First-principles data

PET-OMat-S (machine-learned potential) run on Al2 C4 Nb3 Ti3 (#164) finished: shear modulus (VRH average) = 120.0 GPa, modulus of elasticity (Hill average) = 291.6 GPa, C11 = 330.4 GPa, C12 = 89.80 GPa, C13 = 97.86 GPa, C33 = 304.3 GPa